Calculated properties

Formula & System & Method & Remark & Result \\
\hline
the first transition state in the aqueous cleavage of the Y-O bond of Y(OH)2(H2O)-OY(OH)2(H2O) (a cluster model of Y2O3) by HF with H3O⁺ & 3 further explicit waters, etchant at 1 mol/L, its parts already together, a path on which the metal first binds the new group; at this point: Y-F forms & B3LYP-D4/C-PCM & - & magnitude of the imaginary frequency 95 cm-1 \\
saddle point for the gas-phase HfF₄ + BBr₃ → HfBrF₃ + BBr₂F ligand-exchange reaction & singlet path & ωB97X-D3(BJ) & - & magnitude of the imaginary frequency 159 cm-1; total Hirshfeld charge on the first reactant's atoms -0.14 e \\
second transition structure in the reaction where the H₂F₃⁻ anion cleaves the Si–N bond of Si(NH₂)₃–NH₂ (a molecular model of silicon nitride) in water & 3 further explicit waters, etchant at 1 mol/L, associative path; at this point: 2 H transfers & B3LYP-D4/C-PCM & - & magnitude of the imaginary frequency 868 cm-1 \\
the transition state of the gas-phase protolysis Mo(NH2)2Cl3 + NH3 → Mo(NH2)3Cl2 + HCl & doublet path & ωB97X-D3(BJ) & - & magnitude of the imaginary frequency 708 cm-1; total Hirshfeld charge on the first reactant's atoms -0.07 e; net spin population on the first reactant's atoms 0.98 \\
the transition state of the gas-phase protolysis GeCl(OCH3)3 + CH3OH → Ge(OCH3)4 + HCl & singlet path & ωB97X-D3(BJ) & - & magnitude of the imaginary frequency 120 cm-1; total Hirshfeld charge on the first reactant's atoms -0.21 e \\
transition state for the gas-phase protolysis reaction TiF₄ + CH₃SH → Ti(CH₃S)F₃ + HF & singlet path & ωB97X-D3(BJ) & - & magnitude of the imaginary frequency 615 cm-1; total Hirshfeld charge on the first reactant's atoms -0.18 e \\
the transition state of the gas-phase oxidative addition Ir(hfac)(CO)2 + SiH2Cl2 → Ir(SiH2Cl)(hfac)Cl(CO)2 & singlet path; hfac: hexafluoroacetylacetonate & ωB97X-D3(BJ) & - & magnitude of the imaginary frequency 132 cm-1; total Hirshfeld charge on the first reactant's atoms 0.08 e \\
transition state for the gas-phase protolysis reaction SiCl(CH₃)₂(NH₂) + NH₃ → SiCl(CH₃)(NH₂)₂ + CH₄ & singlet path & ωB97X-D3(BJ) & - & magnitude of the imaginary frequency 1432 cm-1; Si-H distance (additional bond between the two reactants) 1.89 Å; Si-H Mayer bond order (additional bond between the two reactants) 0.15; total Hirshfeld charge on the first reactant's atoms -0.19 e \\
the transition state of the gas-phase oxidative addition Ru(CO)4 + HF → RuHF(CO)4 & singlet path & ωB97X-D3(BJ) & - & magnitude of the imaginary frequency 1315 cm-1; total Hirshfeld charge on the first reactant's atoms 0.22 e \\
saddle point for the gas-phase Ti(CH₃)I₃ + Al(CH₃)₃ → Ti(CH₃)₂I₂ + Al(CH₃)₂I ligand-exchange reaction & singlet path & ωB97X-D3(BJ) & - & magnitude of the imaginary frequency 72 cm-1; total Hirshfeld charge on the first reactant's atoms 0.20 e \\
the first transition state in the aqueous cleavage of the Mo-O bond of MoO2(OH)-OMoO2OH (a cluster model of MoO3) by Cl⁻ & 3 further explicit waters, etchant at 1 mol/L, a path on which the metal first binds the new group; at this point: Mo-Cl forms & B3LYP-D4/C-PCM & - & magnitude of the imaginary frequency 60 cm-1 \\
transition state of the gas-phase protolysis Rh(EtCp)(CO)2 + N2H4 → Rh(NH2NH)(CO)2 + EtCpH & singlet path; EtCpH: 1-ethylcyclopentadiene & ωB97X-D3(BJ) & - & magnitude of the imaginary frequency 422 cm-1; total Hirshfeld charge on the first reactant's atoms 0.09 e \\
fourth transition state in the aqueous cleavage of the Si-N bond of Si(OH)2-NH in the ring Si(OH)2NH(SiH2NH) (a cluster model of silicon nitride) by water (helped by H3PO4) & 3 further explicit waters, etchant at 1 mol/L, associative path; at this point: H transfer & B3LYP-D4/C-PCM & - & magnitude of the imaginary frequency 743 cm-1 \\
the transition state of the gas-phase ligand exchange W(CH3)3F3 + Al(CH3)3 → W(CH3)4F2 + Al(CH3)2F & singlet path, step 1 of 2 & ωB97X-D3(BJ) & - & magnitude of the imaginary frequency 99 cm-1; total Hirshfeld charge on the first reactant's atoms 0.22 e \\
transition state of the gas-phase protolysis Ni(dmap)2 + CH3OH → Ni(CH3O)(dmap) + Hdmap & singlet path; Hdmap: 1-dimethylamino-2-propanol, dmap: 1-dimethylamino-2-propoxide & ωB97X-V & spin-contaminated & magnitude of the imaginary frequency 380 cm-1; total Hirshfeld charge on the first reactant's atoms 0.17 e; magnitude of the net spin population on the first reactant's atoms 0.04 \\
the third transition state in the aqueous cleavage of the Al-O bond of AlF2(H2O)-OAl(OH)2(H2O) (a cluster model of Al2O3) by H2O2 (keeping its O-O bond) & 3 further explicit waters, etchant at 1 mol/L, a path on which the metal first binds the new group; at this point: Al-O breaks & B3LYP-D4/C-PCM & - & magnitude of the imaginary frequency 111 cm-1 \\
transition state for the gas-phase protolysis reaction SiHCl₂I + HI → SiCl₂I₂ + H₂ & singlet path & ωB97X-D3(BJ) & - & magnitude of the imaginary frequency 874 cm-1; Si-H distance (additional bond between the two reactants) 1.80 Å; Si-H Mayer bond order (additional bond between the two reactants) 0.23; total Hirshfeld charge on the first reactant's atoms 0.14 e \\
first-order saddle point for formation of SiCl(CH₂)(CH₃)₂ and OH from SiCl(CH₃)₃ and atomic O via gas-phase abstraction & triplet path & ωB97X-D3(BJ) & - & magnitude of the imaginary frequency 1564 cm-1; total Hirshfeld charge on the first reactant's atoms 0.13 e; net spin population on the first reactant's atoms 0.56 \\
the transition state of the gas-phase oxidative addition Ir(hfac)(CO)2 + H2O → IrH(hfac)(OH)(CO)2 & singlet path; hfac: hexafluoroacetylacetonate & ωB97X-D3(BJ) & - & magnitude of the imaginary frequency 1337 cm-1; total Hirshfeld charge on the first reactant's atoms 0.04 e \\
transition state for the gas-phase protolysis reaction MoOClI₃ + HI → MoOI₄ + HCl & singlet path & ωB97X-D3(BJ) & - & magnitude of the imaginary frequency 356 cm-1; total Hirshfeld charge on the first reactant's atoms -0.11 e \\
the transition state of the gas-phase silylation NbH3Cp2 + Si2H6 → NbH2(SiH3)Cp2 + SiH4 & singlet path & ωB97X-D3(BJ) & - & magnitude of the imaginary frequency 242 cm-1; Nb-Si distance (additional bond between the two reactants) 2.96 Å; Nb-Si Mayer bond order (additional bond between the two reactants) 0.42; total Hirshfeld charge on the first reactant's atoms 0.20 e \\
transition state for the gas-phase protolysis reaction Ta(OH)₃Br₂ + H₂O → Ta(OH)₄Br + HBr & singlet path, step 2 of 2 & ωB97X-D3(BJ) & - & magnitude of the imaginary frequency 404 cm-1; total Hirshfeld charge on the first reactant's atoms -0.01 e \\
the transition state of the gas-phase silylation NiCl2 + SiH2Cl2 → Ni(SiHCl2)Cl + HCl & singlet path & ωB97X-V & - & magnitude of the imaginary frequency 579 cm-1; Ni-H distance (additional bond between the two reactants) 1.45 Å; Ni-H Mayer bond order (additional bond between the two reactants) 0.60; Cl-Si distance (additional bond between the two reactants) 2.49 Å; Cl-Si Mayer bond order (additional bond between the two reactants) 0.45; total Hirshfeld charge on the first reactant's atoms -0.11 e \\
transition state of the gas-phase abstraction ScCp2Cl + SiH3 → ScCp2 + SiH3Cl & doublet path & ωB97X-D3(BJ) & - & magnitude of the imaginary frequency 272 cm-1; Sc-Si distance (additional bond between the two reactants) 2.61 Å; Sc-Si Mayer bond order (additional bond between the two reactants) 0.55; Sc-H distance (additional bond between the two reactants) 2.42 Å; Sc-H Mayer bond order (additional bond between the two reactants) 0.18; total Hirshfeld charge on the first reactant's atoms 0.00 e \\